Calculated properties

According to r2SCAN, Ge_C (site 2 of 2) in molybdenum hemicarbide (Mo2C) (P-31m) (1 in 9) has a density of states within about 0.4 eV of the Fermi level of 0.636 states/eV per atom.
At the PBEsol level, a neutral C interstitial in ScPtZn (P31m) (27-atom cell) shows a density of states within about 0.4 eV of the Fermi level of 0.592 states/eV per atom.